Calculated properties

Mg–Cs pair (neutral atoms, isolated), lowest potential curve found, separated-atom asymptote set to zero | scalar-relativistic MP2 (remark: not checked against measurements) | interaction energy (0.2 Å apart): 11420.1 eV | interaction energy (0.25 Å apart): 7052.9 eV | interaction energy (0.3 Å apart): 4702.0 eV | interaction energy (0.35 Å apart): 3262.4 eV | interaction energy (0.4 Å apart): 2305.4 eV | interaction energy (0.45 Å apart): 1673.6 eV
an O vacancy near the interface of HfO2/SiO2 on Si(001), 4.5 Å into the amorphous HfO2 from interface 2, the first interface of SiO2 with HfO2, at a site bonded to 3 Hf | DFT (r2SCAN) (remark: one site in one model; one charge is only metastable; the glass itself may hold the carrier; a nearby site is lower; a lower state of another sort isn't counted; not converged with the cell's size; a lower structure may be missing; the same calculation in HSE06 missed its lab check) | transition level above valence band of Si (+2/+1): 1.50 eV
the reaction CH3C(O)O* + O* → CH2C(O)O* + OH* on Ru(10-11) | harmonic transition-state theory on optB88-vdW//rev-vdW-DF2 (remark: the same calculation in rev-vdW-DF2 missed its lab check on barriers) | log10 of the forward rate constant in s⁻¹ (200 °C, per site at unit coverages): -2.7 | log10 of the forward rate constant in s⁻¹ (300 °C, per site at unit coverages): -0.2 | log10 of the forward rate constant in s⁻¹ (400 °C, per site at unit coverages): 1.5 | log10 of the backward rate constant in s⁻¹ (300 °C, per site at unit coverages): 5.5
perovskite SrTiO3:La,Al (1 La_Sr + 1 Al_Ti per 4 f.u.), lowest arrangement found, (110) film clamped to the lattice of SrRuO3, space group P1, pseudocubic axes a ≤ b, single domain at 0 K and fixed strain | DFT (LDA) (remark: the same calculation in r2SCAN+rVV10 missed its lab check; functionals disagree on how polar it is; for one orientation of the dopants; the cell is polar, so this may be a frozen ferroelectric's response; omits the quantum motion that keeps real SrTiO3 non-polar) | mean static permittivity: 116 | static permittivity normal to the film: 124 | static permittivity along a: 97.0 | static permittivity along b: 190 | static permittivity along c: 61.8